Computed values

Hf₅ZrC₃N₃ (Amm2, #38) by MACE-MPA-0 (machine-learned potential) -> formation energy -1.47 eV per atom
Hg₂MgBe₂Se₃Te₂ (Cm, #8) by rSCAN -> formation energy -0.55 eV per atom
Mg₃Zr₂ intermetallic (R-3m, #166) by HSE06 (remark: doubtful: it includes the strain energy of another functional's geometry) -> formation energy 0.03 eV per atom
Ti₃Ru intermetallic (P4/mmm, #123) by rVV10 (remark: doubtful: it includes the strain energy of another functional's geometry) -> formation energy -0.35 eV per atom